Simulation summary

* CoFe (Cmmm), +1.5% [100] uniaxial strain: MEAM (force field) strain energy per atom 0.761 meV per atom, σ (uniaxial, tension positive) 1.405 GPa
* monoclinic hafnia, under biaxial strain of -3% in the (100) plane: DFT (PBE) strain energy per atom 28.16 meV per atom, average in-plane stress (tensile positive) -12.46 GPa
* stishovite (silicon dioxide), +2.4% strain along [110], no Poisson relaxation: BKS (force field) strain energy per atom 9.125 meV per atom, σ (uniaxial, tension positive) 15.28 GPa
* HfSSe (P3m1), -3% [0001] uniaxial strain: DFT-LDA strain energy per atom 4.230 meV per atom, σ (uniaxial, tension positive) -1.829 GPa
* wurtzite CdSe (P63mc), -0.8% biaxial strain in the (0001) plane: bond-order (force field) strain energy per atom 1.117 meV per atom, average in-plane stress (tensile positive) -0.850 GPa
* fluorite-type nickel disilicide, -2.4% [001] uniaxial strain: GFN1-xTB (tight binding) strain energy per atom -0.017 meV per atom, σ (uniaxial, tension positive) -0.134 GPa
* ordered W0.75Mo0.25 (R-3m), under biaxial strain of +1% in the (0001) plane: MACE-MPA-0 (machine-learned potential) strain energy per atom 4.976 meV per atom, average in-plane stress (tensile positive) 4.916 GPa
* CoNi2Cu (R3m), -2.4% uniaxial strain along [11-20]: PET-OMat-S (machine-learned potential) strain energy per atom 5.306 meV per atom, σ (uniaxial, tension positive) -6.638 GPa
* ZnMn2Te4 (Fd-3m), +1.5% biaxial strain in the (111) plane: CHGNet 0.3.0 (machine-learned potential) strain energy per atom 0.911 meV per atom, average in-plane stress (tensile positive) 0.324 GPa
* hexagonal boron nitride, under biaxial strain of +3% in the (0001) plane: DFT-LDA strain energy per atom 50.84 meV per atom, average in-plane stress (tensile positive) 28.78 GPa
* ordered InP0.375As0.625 (Pm), under biaxial strain of -2% in the (001) plane: r2SCAN meta-GGA strain energy per atom 9.472 meV per atom, average in-plane stress (tensile positive) -2.808 GPa
* AgCu5Sn2 (Pmm2), under biaxial strain of +0.8% in the (001) plane: r2SCAN meta-GGA (remark: doubtful: the k-mesh, or the interpolation on it, may be too coarse) strain energy per atom 0.979 meV per atom
* anatase titania, -3% equibiaxial strain in (100), other strain components zero: Buckingham (force field) strain energy per atom 30.68 meV per atom, average in-plane stress (tensile positive) -15.73 GPa
* Zr3NbC4 (R-3m), under biaxial strain of -1% in the (0001) plane: PET-OMat-S (machine-learned potential) strain energy per atom 3.843 meV per atom, average in-plane stress (tensile positive) -4.948 GPa
* thortveitite-type manganese pyrovanadate, -2.4% [010] uniaxial strain: MACE-MPA-0 (machine-learned potential) strain energy per atom 2.112 meV per atom, σ (uniaxial, tension positive) -2.050 GPa
* SnPbSSe, 2D form, isotropic in-plane strain of -0.75%: DFT-LDA strain energy per atom 1.073 meV per atom, average in-plane stress (tensile positive) -0.538 N/m, directionally averaged hole effective mass (harmonic mean) 0.177 m_e
* ordered Cd0.25Zn0.75S (P3m1), +1.6% [0001] uniaxial strain: DFT (PBE) strain energy per atom 1.869 meV per atom, σ (uniaxial, tension positive) 1.714 GPa
* Al2PAs (R3m), +1.5% uniaxial strain along [0001]: GFN1-xTB (tight binding) strain energy per atom 1.658 meV per atom, σ (uniaxial, tension positive) 1.645 GPa
* Cu5NiSn2 (Amm2), under biaxial strain of -2% in the (010) plane: PET-OMat-S (machine-learned potential) strain energy per atom 5.857 meV per atom, average in-plane stress (tensile positive) -3.178 GPa
* YSc5In2N8 (R3m), +4.5% strain along [11-20], no Poisson relaxation: SevenNet-l3i5+D3(BJ) (machine-learned potential) strain energy per atom 24.41 meV per atom, σ (uniaxial, tension positive) 13.82 GPa
* ordered Sn0.25Si0.25Ge0.5 (C2/m), under biaxial strain of -2% in the (001) plane: GFN1-xTB (tight binding) strain energy per atom 7.162 meV per atom, average in-plane stress (tensile positive) -2.267 GPa
* ordered PbS0.5Se0.25Te0.25 (P2/m), -1.5% equibiaxial strain in (001), other strain components zero: DFT (PBE) strain energy per atom 4.765 meV per atom, average in-plane stress (tensile positive) -1.709 GPa
* Mg2TiGeO6 (R3), -3% equibiaxial strain in (0001), other strain components zero: DFT-LDA strain energy per atom 30.76 meV per atom, average in-plane stress (tensile positive) -17.41 GPa
* Al2AsSb (R3m), +1.6% biaxial strain in the (0001) plane: PET-OMat-S+D3(BJ) (machine-learned potential) strain energy per atom 5.149 meV per atom, average in-plane stress (tensile positive) 1.991 GPa
* ordered Mg0.5Zn0.5Se0.25Te0.75 (Fmm2), -1.5% strain along [100], no Poisson relaxation: DFT (PBEsol) strain energy per atom 1.658 meV per atom, σ (uniaxial, tension positive) -1.123 GPa
* SrLiSn (P63/mmc), +1.5% biaxial strain in the (0001) plane: TPSS strain energy per atom 3.091 meV per atom, average in-plane stress (tensile positive) 1.165 GPa
* MgCdZn2Te4 (Pm), -0.75% biaxial strain in the (001) plane: PET-OMAD-S+D3(BJ) (machine-learned potential) strain energy per atom 0.786 meV per atom, average in-plane stress (tensile positive) -0.568 GPa
* tetragonal calcium titanium oxide, +0.75% [100] uniaxial strain: DFT (PBEsol) strain energy per atom 0.480 meV per atom, σ (uniaxial, tension positive) 1.837 GPa
* ordered In0.25Ga0.625Al0.125N (P3m1), under biaxial strain of +0.8% in the (0001) plane: PET-OMAD-S (machine-learned potential) strain energy per atom 1.641 meV per atom, average in-plane stress (tensile positive) 2.650 GPa
* Sc4InAlN6 (C2/m), +2% uniaxial strain along [001]: PET-OMat-S (machine-learned potential) strain energy per atom 4.451 meV per atom, σ (uniaxial, tension positive) 6.253 GPa
* Sc2AlIn3N6 (P1), +1.5% equibiaxial strain in (010), other strain components zero: CHGNet 0.3.0 (machine-learned potential) strain energy per atom 4.974 meV per atom, average in-plane stress (tensile positive) 3.541 GPa
* ordered PbHf0.5Ti0.5O3 (Pmm2), +1% [010] uniaxial strain: SevenNet-l3i5 (machine-learned potential) strain energy per atom 0.741 meV per atom, σ (uniaxial, tension positive) 1.717 GPa